Tl2Se3O9 (P2_1/c, monoclinic) | r²SCAN+SOC | VB spin splitting: 0.00 meV | coefficient α of the SOC-induced valence-band spin splitting: 0.00 eV Å | spin-splitting energy ΔE (CB): 0.00 meV | CB spin-splitting coefficient α: 0.00 eV Å
YLa2Rb3S6 (C2/m, monoclinic) | r²SCAN+SOC | VB spin splitting: 0.00 meV | coefficient α of the SOC-induced valence-band spin splitting: 0.00 eV Å | spin-splitting energy ΔE (CB): 0.00 meV | CB spin-splitting coefficient α: 0.00 eV Å
HfMgO3 (R3c, rhombohedral) | r²SCAN+SOC | VB spin splitting: 4 meV | spin-splitting energy ΔE (CB): 48 meV
AgZnGaSe3 (Cm) | r²SCAN+SOC | VB spin splitting: 0.00 meV | spin-splitting energy ΔE (CB): 0.00 meV | CB spin-splitting coefficient α: 0.14 eV Å
C15H11Cl2NOS (P-1, triclinic) | r²SCAN+SOC | VB spin splitting: 0.00 meV | coefficient α of the SOC-induced valence-band spin splitting: 0.00 eV Å | spin-splitting energy ΔE (CB): 0.00 meV | CB spin-splitting coefficient α: 0.00 eV Å
NbKCsSeS2 (P-1, triclinic) | r²SCAN+SOC | VB spin splitting: 0.00 meV | coefficient α of the SOC-induced valence-band spin splitting: 0.00 eV Å | spin-splitting energy ΔE (CB): 0.00 meV | CB spin-splitting coefficient α: 0.00 eV Å
MoW3Te8 (P-6m2, hexagonal) | r²SCAN+SOC | VB spin splitting: 22 meV | spin-splitting energy ΔE (CB): 47 meV
CuSrCsBr4 (P2_1/m, monoclinic) | r²SCAN+SOC | VB spin splitting: 0.00 meV | coefficient α of the SOC-induced valence-band spin splitting: 0.00 eV Å | spin-splitting energy ΔE (CB): 0.00 meV | CB spin-splitting coefficient α: 0.00 eV Å
C12H14N4S2 (P-1, triclinic) | r²SCAN+SOC | VB spin splitting: 0.00 meV | coefficient α of the SOC-induced valence-band spin splitting: 0.00 eV Å | spin-splitting energy ΔE (CB): 0.00 meV | CB spin-splitting coefficient α: 0.00 eV Å
cadmium dolomite (MgCdC2O6) | r²SCAN+SOC | VB spin splitting: 0.00 meV | coefficient α of the SOC-induced valence-band spin splitting: 0.00 eV Å | spin-splitting energy ΔE (CB): 0.00 meV | CB spin-splitting coefficient α: 0.00 eV Å
C15H21NO2 (P-1, triclinic) | r²SCAN+SOC | VB spin splitting: 0.00 meV | coefficient α of the SOC-induced valence-band spin splitting: 0.00 eV Å | spin-splitting energy ΔE (CB): 0.00 meV | CB spin-splitting coefficient α: 0.00 eV Å
C6H2O2N2Cl2 (P-1, triclinic) | r²SCAN+SOC | VB spin splitting: 0.00 meV | coefficient α of the SOC-induced valence-band spin splitting: 0.00 eV Å | spin-splitting energy ΔE (CB): 0.00 meV | CB spin-splitting coefficient α: 0.00 eV Å
GaTl3Rb2Br6 (C2/m, monoclinic) | r²SCAN+SOC | VB spin splitting: 0.00 meV | coefficient α of the SOC-induced valence-band spin splitting: 0.00 eV Å | spin-splitting energy ΔE (CB): 0.00 meV | CB spin-splitting coefficient α: 0.00 eV Å
monoclinic Cu2SiS3 (Cc, monoclinic) | r²SCAN+SOC | VB spin splitting: 0.00 meV | coefficient α of the SOC-induced valence-band spin splitting: 0.06 eV Å | spin-splitting energy ΔE (CB): 0.00 meV
TiMg2O4 (C2, monoclinic) | r²SCAN+SOC | VB spin splitting: 12 meV | spin-splitting energy ΔE (CB): 0.00 meV
YKP4O12 (P2_1, monoclinic) | r²SCAN+SOC | VB spin splitting: 1 meV | spin-splitting energy ΔE (CB): 0.00 meV
C28H36N2O4S2 (P-1, triclinic) | r²SCAN+SOC | VB spin splitting: 0.00 meV | coefficient α of the SOC-induced valence-band spin splitting: 0.00 eV Å | spin-splitting energy ΔE (CB): 0.00 meV | CB spin-splitting coefficient α: 0.00 eV Å
SnCa2Na4P4 (Cc, monoclinic) | r²SCAN+SOC | VB spin splitting: 0.00 meV | spin-splitting energy ΔE (CB): 0.00 meV
GaS (R3m, rhombohedral) | r²SCAN+SOC | VB spin splitting: 0.00 meV | spin-splitting energy ΔE (CB): 0.00 meV
Mg3Rb2Cl8 (C2/m, monoclinic) | r²SCAN+SOC | VB spin splitting: 0.00 meV | coefficient α of the SOC-induced valence-band spin splitting: 0.00 eV Å | spin-splitting energy ΔE (CB): 0.00 meV | CB spin-splitting coefficient α: 0.00 eV Å
α-Bi4P6Se18 | r²SCAN+SOC | VB spin splitting: 0.00 meV | coefficient α of the SOC-induced valence-band spin splitting: 0.00 eV Å | spin-splitting energy ΔE (CB): 0.00 meV | CB spin-splitting coefficient α: 0.00 eV Å
AlGaTl2S4 (I-4, tetragonal) | r²SCAN+SOC | VB spin splitting: 0.00 meV | spin-splitting energy ΔE (CB): 550 meV
PdMgY2O6 (P2_1/c, monoclinic) | r²SCAN+SOC | VB spin splitting: 0.00 meV | coefficient α of the SOC-induced valence-band spin splitting: 0.00 eV Å | spin-splitting energy ΔE (CB): 0.00 meV | CB spin-splitting coefficient α: 0.00 eV Å
C38H32Cl4Si2 (P-1, triclinic) | r²SCAN+SOC | VB spin splitting: 0.00 meV | coefficient α of the SOC-induced valence-band spin splitting: 0.00 eV Å | spin-splitting energy ΔE (CB): 0.00 meV | CB spin-splitting coefficient α: 0.00 eV Å